Computed values

FeGaCl6 [Cm, #8] | r²SCAN+U+rVV10 | average Fe Bader charge: 1.61 e | average Ga Bader charge: 1.64 e | average Cl Bader charge: -0.54 e
Sc2Ru [I4/mmm, #139] | r2SCAN | λ_dip (reflectance): 460 nm | reflectance at the dip: 41 %